First-principles data

We ran HSE06, of the electrons alone, at long wavelengths on monoclinic Dy2Te4O11 in C2/c, #15 and found that its n_max − n_min is 0.271 and its refr. index is 2.023.